crystal & case & theory & remark & result \\
\hline
clean ruthenium (0001) surface & reaction SiMe3(NHSiMe3) → SiMe3* + NHSiMe3* (SiMe3(NHSiMe3) = hexamethyldisilazane), 1.01 nm² cell, gas at 10 Pa & transition-state theory on r2SCAN+rVV10 & this method missed its lab check on sticking probabilities; crowded by its periodic images; from a constrained structure, not a true saddle; the product can fall back, so it assumes a further step that takes 1 s; with estimated vibrations & log10 of the net rate per site in s⁻¹ at 150 °C, ignoring competing reactions 4.3; log10 of the net rate per site in s⁻¹ at 250 °C, ignoring competing reactions 4.1; log10 of the net rate per site in s⁻¹ at 350 °C, ignoring competing reactions 1.8; log10 of the net rate per site in s⁻¹ at 450 °C, ignoring competing reactions -0.5 \\
amorphous SiO₂ film surface with an areal OH density of 4.1/nm² & reaction O-H* + MoO2Cl2 → O-MoO2Cl* + HCl at a full inhibitor layer of (3-aminopropyl)triethoxysilane (bound by APTES + H* → SiC7H18NO2* + C2H6O; 1.4 per nm²), less one molecule per cell,, 1.45 nm² cell, gas at 10 Pa & transition-state theory on ωB97M-V//r2SCAN+rVV10 & not checked against measurements; one patch of a glass that a learned potential made; the slab has a lower form; with estimated vibrations & log10 of the net rate per site in s⁻¹ at 250 °C, ignoring competing reactions -1.1; log10 of the net rate per site in s⁻¹ at 400 °C, ignoring competing reactions -1.0; log10 of the net rate per site in s⁻¹ at 550 °C, ignoring competing reactions -1.0 \\
clean tungsten (110) surface & reaction [C2H5O]* + Hf(NEtMe)4 → NEtMe* + [C2H5O]Hf(NEtMe)3 (Hf(NEtMe)4 = tetrakis(ethylmethylamido)hafnium) at a full inhibitor layer of ethanol (bound by EtOH → C2H5O* + ½ H2; 6.7 per nm²), 1.48 nm² cell, gas at 10 Pa & transition-state theory on rev-vdW-DF2//r2SCAN+rVV10 & not checked against measurements; a structure isn't fully relaxed; an inhibitor lifts off the surface, over an unknown barrier; from a constrained structure, not a true saddle; the final products' energy is unknown; with estimated vibrations & log10 of the net rate per site in s⁻¹ at 150 °C, ignoring competing reactions -58.8; log10 of the net rate per site in s⁻¹ at 250 °C, ignoring competing reactions -49.0; log10 of the net rate per site in s⁻¹ at 350 °C, ignoring competing reactions -42.2 \\
clean TiN(100) & reaction Ru(PhEt)(Et-chd) → Ru(PhEt)* + Et-chd* (Ru(PhEt)(Et-chd) = (1-ethyl-1,4-cyclohexadiene)(ethylbenzene)ruthenium) at a full inhibitor layer of ethanol (bound by EtOH → C2H5O* + ½ H2; 6.7 per nm²), less one molecule per cell,, 1.78 nm² cell, gas at 10 Pa & transition-state theory on optB88-vdW//r2SCAN+rVV10 & not checked against measurements; from a constrained structure, not a true saddle; its electronic state is in doubt; the final products' energy is unknown; with estimated vibrations & log10 of the net rate per site in s⁻¹ at 150 °C, ignoring competing reactions -55.9; log10 of the net rate per site in s⁻¹ at 250 °C, ignoring competing reactions -45.5; log10 of the net rate per site in s⁻¹ at 350 °C, ignoring competing reactions -38.4 \\
clean copper (111) surface & reaction RuO4 → RuO3* + O* at a full inhibitor layer of ethanol (bound by EtOH → C2H5O* + ½ H2; 4.7 per nm²), 1.48 nm² cell, gas at 10 Pa & transition-state theory on rev-vdW-DF2//r2SCAN+rVV10 & not checked against measurements; from a constrained structure, not a true saddle; the inhibitors move aside, over an unknown barrier; the product can fall back, so it assumes a further step that takes 1 s; with estimated vibrations & log10 of the net rate per site in s⁻¹ at 150 °C, ignoring competing reactions -2.7; log10 of the net rate per site in s⁻¹ at 250 °C, ignoring competing reactions -2.0; log10 of the net rate per site in s⁻¹ at 350 °C, ignoring competing reactions -1.6 \\
amorphous HfO2 with 6.7 OH per nm² & reaction O-H* + Hf(NMe2)4 → O-Hf(NMe2)3* + HNMe2 (Hf(NMe2)4 = tetrakis(dimethylamido)hafnium), 1.19 nm² cell, gas at 10 Pa & transition-state theory on rev-vdW-DF2//r2SCAN+rVV10 & this method missed its lab check on sticking probabilities; a lower path may exist; includes a rearrangement of the surface; one patch of a glass that a learned potential made; with estimated vibrations & log10 of the net rate per site in s⁻¹ at 150 °C, ignoring competing reactions 4.1; log10 of the net rate per site in s⁻¹ at 250 °C, ignoring competing reactions 4.1; log10 of the net rate per site in s⁻¹ at 350 °C, ignoring competing reactions 3.9; log10 of the net rate per site in s⁻¹ at 450 °C, ignoring competing reactions 2.7 \\
amorphous Al2O3 with 7.2 OH per nm² & reaction O-[C3H9Si]* + Mo(NtBu)2(NMe2)2 → O-Mo(NtBu)2(NMe2)* + [C3H9Si]NMe2 (Mo(NtBu)2(NMe2)2 = bis(tert-butylimido)bis(dimethylamido)molybdenum) at a full inhibitor layer of (dimethylamino)trimethylsilane (bound by SiMe3(NMe2) + H* → SiC3H9* + C2H7N; 2.7 per nm²), less one molecule per cell,, 1.11 nm² cell, gas at 10 Pa & transition-state theory on r2SCAN+rVV10 & not checked against measurements; crowded by its periodic images; one patch of a glass that a learned potential made; the slab has a lower form; with estimated vibrations & log10 of the net rate per site in s⁻¹ at 150 °C, ignoring competing reactions -13.2; log10 of the net rate per site in s⁻¹ at 250 °C, ignoring competing reactions -11.8; log10 of the net rate per site in s⁻¹ at 350 °C, ignoring competing reactions -10.8 \\
Cu₂O(100) model of the Cu native oxide, with 5.6 bridging OH sites per nm² & reaction [C2H5O]* + HfCl4 → Cl* + [C2H5O]HfCl3 at a full inhibitor layer of ethanol (bound by EtOH + OH* → C2H5O* + H2O; 5.6 per nm²), 1.43 nm² cell, gas at 10 Pa & transition-state theory on optB88-vdW//r2SCAN+rVV10 & not checked against measurements; a higher saddle may lie on the way; an unconfirmed saddle; other bonds change too; the separated products may be too high; with estimated vibrations & log10 of the net rate per site in s⁻¹ at 150 °C, ignoring competing reactions -6.6; log10 of the net rate per site in s⁻¹ at 250 °C, ignoring competing reactions -5.3; log10 of the net rate per site in s⁻¹ at 350 °C, ignoring competing reactions -4.5 \\
amorphous WO₃ with 4.1 OH/nm² (model of the native oxide on W) & reaction O-H* + Hf(NMe2)4 → O-Hf(NMe2)3* + HNMe2 (Hf(NMe2)4 = tetrakis(dimethylamido)hafnium) at a full inhibitor layer of trimethoxy(propyl)silane (bound by Si(nPr)(OMe)3 + H* → SiC5H13O2* + CH4O; 2.0 per nm²), less one molecule per cell,, 1.46 nm² cell, gas at 10 Pa & transition-state theory on r2SCAN+rVV10 & not checked against measurements; from a constrained structure, not a true saddle; one patch of a glass that a learned potential made; with estimated vibrations & log10 of the net rate per site in s⁻¹ at 150 °C, ignoring competing reactions 2.2; log10 of the net rate per site in s⁻¹ at 250 °C, ignoring competing reactions 0.7; log10 of the net rate per site in s⁻¹ at 350 °C, ignoring competing reactions -0.2 \\
bare C54-phase TiSi₂(001) & reaction AcOH → OAc* + H* (by O-H scission, with further changes of bonds; AcOH = acetic acid), 1.57 nm² cell, gas at 10 Pa & transition-state theory on rev-vdW-DF2//r2SCAN+rVV10 & this method missed its lab check on sticking probabilities; assumes that the H is carried off; includes a rearrangement of the surface; its electronic state is in doubt; other bonds change too; the slab has a lower form & log10 of the net rate per site in s⁻¹ at 150 °C, ignoring competing reactions 4.5; log10 of the net rate per site in s⁻¹ at 250 °C, ignoring competing reactions 4.5; log10 of the net rate per site in s⁻¹ at 350 °C, ignoring competing reactions 4.4; log10 of the net rate per site in s⁻¹ at 450 °C, ignoring competing reactions 4.4 \\
bare Mo(110) & reaction MoO2Cl2 → MoO2Cl2* (between the inhibitors) at a full inhibitor layer of ethanol (bound by EtOH → C2H5O* + ½ H2; 5.9 per nm²), 1.54 nm² cell, gas at 10 Pa & transition-state theory on rev-vdW-DF2//r2SCAN+rVV10 & not checked against measurements; from a constrained structure, not a true saddle; the adsorbed precursor is ionized, so this holds only at about one per cell; the inhibitors move aside, over an unknown barrier; the top may be a constrained point on the way into the layer; with estimated vibrations & log10 of the net rate per site in s⁻¹ at 250 °C, ignoring competing reactions 3.9; log10 of the net rate per site in s⁻¹ at 400 °C, ignoring competing reactions 3.2; log10 of the net rate per site in s⁻¹ at 550 °C, ignoring competing reactions 1.7 \\
amorphous Si3N4 with 4.3 NH2 and 4.3 NH per nm² & reaction Ru(dmbd)(CO)3 → RuC9H10O3(NH2)* (in which the surface's Si-N bond parts, with what it took from the surface in brackets; Ru(dmbd)(CO)3 = tricarbonyl(2,3-dimethylbutadiene)ruthenium) at a full inhibitor layer of acetylacetone (enol) (bound by Hacac + NH2* → C5H7O2* + NH3; 3.4 per nm²), less one molecule per cell,, 1.16 nm² cell, gas at 10 Pa & transition-state theory on HSE06-D3(BJ)//r2SCAN+rVV10 & not checked against measurements; its edge-sharing tetrahedra may be unusually reactive; one patch of a glass that a learned potential made; the product can fall back, so it assumes a further step that takes 1 s; the slab has a lower form; with estimated vibrations & log10 of the net rate per site in s⁻¹ at 150 °C, ignoring competing reactions -24.5; log10 of the net rate per site in s⁻¹ at 250 °C, ignoring competing reactions -23.0; log10 of the net rate per site in s⁻¹ at 350 °C, ignoring competing reactions -21.9 \\
amorphous Ta₂O₅ film surface with an areal OH density of 4.7/nm² & reaction HfCp2Me2 → Hf(C5H5)2Me* + Me* (HfCp2Me2 = bis(cyclopentadienyl)dimethylhafnium), 1.27 nm² cell, gas at 10 Pa & transition-state theory on HSE06-D3(BJ)//r2SCAN+rVV10 & r2SCAN+rVV10 missed its lab check on sticking probabilities; one patch of a glass that a learned potential made; the product can fall back, so it assumes a further step that takes 1 s; the slab has a lower form; with estimated vibrations & log10 of the net rate per site in s⁻¹ at 150 °C, ignoring competing reactions 2.3; log10 of the net rate per site in s⁻¹ at 250 °C, ignoring competing reactions 1.2; log10 of the net rate per site in s⁻¹ at 350 °C, ignoring competing reactions -1.4; log10 of the net rate per site in s⁻¹ at 450 °C, ignoring competing reactions -3.4 \\